DFT results

Formula, Symmetry, Functional, Remark, Mass per unit volume [g/cm3], observed
orthorhombic Rh5PdAl6, "Immm, No. 71", r²SCAN, elastically unstable, 8.09, -
monoclinic Ba2CaF8, "C2/m, No. 12", r²SCAN, -, 4.29, -
tetragonal LaRhCuSn2, "P4/nmm, No. 129", r²SCAN, -, 8.26, -
tetragonal Sr2NiCu3Sb4, "P-4m2, No. 115", r²SCAN, -, 6.88, -
cubic BaLaMgNbO6, "F-43m, No. 216", r²SCAN, -, 6.24, -
tetragonal NiPt6Zn, "P4/mmm, No. 123", r²SCAN, -, 18.5, -
tetragonal In2Te2Se, "I41md, No. 109", r2SCAN+rVV10, elastically unstable, 4.68, -
orthorhombic CsFePO4·6H2O, "Imm2, No. 44", r2SCAN+U, -, 2.56, -
Ge2VO6, C2/c, r2SCAN+U, -, 4.28, -
CoPd2Cu, P4/mmm, r²SCAN, -, 10.5, -
Ti5Ta, P-62m, r²SCAN, elastically unstable, 6.65, -
cubic ZrPt2Zn, "Fm-3m, No. 225", r²SCAN, -, 13.7, -
orthorhombic AlGeF5, "Immm, No. 71", r²SCAN, -, 3.47, -
hexagonal CsIF2, "P63/mmc, No. 194", r²SCAN, -, 3.75, -
cubic LaCu3Rh4O12, "Im-3, No. 204", r²SCAN, -, 7.50, -
hexagonal Cr2IrC, "P63/mmc, No. 194", r²SCAN, -, 11.6, -
trigonal U2N2S, "P-3m1, No. 164", r²SCAN, -, 10.5, -
monoclinic BaZnTi2O6, "C2/c, No. 15", r²SCAN, -, 4.25, -
orthorhombic CaIn6Sn5, "Immm, No. 71", r²SCAN, -, 6.82, -
HfTiNiIr, F-43m, r²SCAN, -, 12.8, -
orthorhombic RhAu2Zn2, "Cmmm, No. 65", r²SCAN, elastically unstable, 13.4, -
tetragonal Fe4Ni5, "I4/mmm, No. 139", r²SCAN, -, 8.53, -
rhombohedral La6TaO12, "R-3, No. 148", r²SCAN, -, 6.56, -
Sr2CuIn7, P-4m2, r²SCAN, -, 6.38, -
Ca8Cu2In, C2/m, r²SCAN, elastically unstable, 2.66, -
rhombohedral PdO2, "R-3m, No. 166", r2SCAN+rVV10, elastically unstable, 5.90, "PdO2 (rutile, P42/mnm): density = 7.44 g/cm³ (powder, pycnometric)"
NiFe5O8, C2/m, r2SCAN+U, -, 5.23, -
cubic BaFe4As12, "Im-3, No. 204", r²SCAN, -, 7.07, -
tetragonal FeGe2, "P4/mmm, No. 123", r²SCAN, -, 7.28, "FeGe2 (tetragonal, I4/mcm): density = 7.7 g/cm³"
CaBiIrO6, P-31c, r²SCAN, -, 7.47, -
monoclinic CuSnF5, "C2/c, No. 15", r²SCAN, -, 4.45, -
orthorhombic NiPt(NH3)4(C2O4)2·4H2O, "I222, No. 23", r2SCAN+U+rVV10, -, 2.52, -